DFT results

## SrMg2Pt2 (#139)
DFT (r2SCAN) results
mean interband ε2 from 800 to 2500 nm: 18

## Ag6AuBi (#123)
DFT (r2SCAN) results
mean interband ε2 from 800 to 2500 nm: 43